1,2,4-triazole adsorbed on a-SiO₂ (4.1 OH/nm²) (1.45 nm² of surface per supercell) was studied in transition-state theory on optB88-vdW//r2SCAN+rVV10 (remark: not checked against measurements; one patch of a glass that a learned potential made; the slab has a lower form), where its Arrhenius E_a for molecular desorption at 250 °C equals 1.24 eV, its base-10 logarithm of the rate constant for desorption of the intact molecule in s⁻¹ at 150 °C equals 2.6, its base-10 logarithm of the rate constant for desorption of the intact molecule in s⁻¹ at 250 °C equals 5.4, its base-10 logarithm of the rate constant for desorption of the intact molecule in s⁻¹ at 350 °C equals 7.3 and its base-10 logarithm of the rate constant for desorption of the intact molecule in s⁻¹ at 450 °C equals 8.7.

The (111) surface of orthorhombic NiSi (No. 62) (outer planes as cut: Ni/Si/Ni/Si at depths of 0.0/0.7/1.0/1.1 Å, axes: 5.2 × 3.4 × 5.6 Å) was studied in RPBE//rev-vdW-DF2 (remark: not checked against measurements), where its WF equals 4.57 eV. Experiment gives NiSi (Pnma) a work function of 4.84 eV.

the reaction Al(CH3)F* → AlF* + CH3* on Al/Rh-terminated RhAl(110) was studied in harmonic transition-state theory on r2SCAN+rVV10//rev-vdW-DF2 (remark: the same calculation in rev-vdW-DF2 missed its lab check on barriers), where its log10 of the forward rate constant in s⁻¹ at 200 °C equals 5.5, its log10 of the forward rate constant in s⁻¹ at 300 °C equals 6.8, its log10 of the forward rate constant in s⁻¹ at 400 °C equals 7.7 and its log10 of the reverse rate constant in s⁻¹ at 300 °C, per site at unit coverages equals 7.6.

An antimony dopant on a zinc site in rhombohedral ZnInGaO₄ (No. 160) (ordered structure, +3 charge state, defect concentration 1×10²⁰ cm⁻³, electron-phonon scattering neglected) was studied in PBEsol (partly with r2SCAN force constants) + T-matrix and Boltzmann transport (remark: the same calculation in r2SCAN missed its lab check on dopants that give free carriers; the defect's scattering is probably a little low; the real, disordered material conducts heat much less well), where its average phonon-defect scattering rate at 0.5 THz equals 0.077 ns⁻¹, its average phonon-defect scattering rate at 1 THz equals 1.3 ns⁻¹, its average phonon-defect scattering rate at 1.5 THz equals 8.7 ns⁻¹, its average phonon-defect scattering rate at 2 THz equals 70 ns⁻¹, its average phonon-defect scattering rate at 3 THz equals 84 ns⁻¹ and its average phonon-defect scattering rate at 4 THz equals 100 ns⁻¹.